Calculated properties

W2TiMoTe8 (Pmm2), Bi substituting for Ti, 1 in 4; r2SCAN meta-GGA; density of states within about 0.4 eV of the Fermi level 0.364 states/eV per atom